{"compound": "H-terminated Si(100)-(2×1), one H per surface dimer atom", "system": "reaction Si-H* + SiH3Cl → Si-Cl* + SiH4, lateral cell area 1.18 nm², under 10 Pa of gas", "method": "transition-state theory on optB88-vdW//r2SCAN+rVV10", "remark": "not checked against measurements", "log10 k_des (k_des in s⁻¹) for the gaseous product at 250 °C": 12.7}
{"compound": "amorphous HfO2 with 6.7 OH per nm²", "system": "reaction C4H10N* + H* → BuNH2 at a full inhibitor layer of butylamine (bound by BuNH2 + OH* → C4H10N* + H2O; 4.2 per nm²), 1.19 nm² cell", "method": "transition-state theory on r2SCAN+rVV10", "remark": "this method missed its lab check on layers' densities and losses; one patch of a glass that a learned potential made", "log10 k_des (k_des in s⁻¹) for the gaseous product at 250 °C": 10.3}
{"compound": "methylated amorphous SiO2 with 2.8 Si-CH3/nm² and 1.4 OH/nm² (model of SiOCH)", "system": "reaction C3H9Si* + H2 → C3H10Si + H* at a full inhibitor layer of hexamethyldisilazane (bound by SiMe3(NHSiMe3) + H* → SiC3H9* + SiC3H11N; 0.7 per nm²), lateral cell area 1.45 nm², under 10 Pa of gas", "method": "transition-state theory on r2SCAN+rVV10", "remark": "this method missed its lab check on layers' densities and losses; one patch of a glass that a learned potential made; the slab may have a lower form", "log10 k_des (k_des in s⁻¹) for the gaseous product at 250 °C": 12.4, "log10 of the reaction probability at 250 °C": -27.5}
{"compound": "2×1 reconstruction of the Si0.5Ge0.5 (100) surface terminated with one hydrogen per dimerized atom", "system": "reaction Si-H* + BuSH → Si-SBu* + H2 (BuSH = butanethiol), lateral cell area 1.22 nm², under 10 Pa of gas", "method": "transition-state theory on HSE06-D3(BJ)//r2SCAN+rVV10", "remark": "not checked against measurements; one random arrangement of the alloy", "log10 k_des (k_des in s⁻¹) for the gaseous product at 250 °C": 12.2}